Q: What does PBEsol give for CaNiOS (No. 36)?
A: The DOS near E_F (about ±0.4 eV) is 0.867 states/eV per atom and the maximum phonon frequency at Γ (simulation cell) is 518.6 cm^-1.

Q: What does MN15-L give for ordered Mo₁.₅W₀.₅N (No. 25) (uniaxial [001] strain of +2%)?
A: The DOS near E_F (about ±0.2 eV) is 0.361 states/eV per atom.